First-principles data

When the scandium molybdenum carbide ScMoC2 [P63/mmc] is calculated with DFT-r2SCAN, the formation energy is -0.52 eV per atom.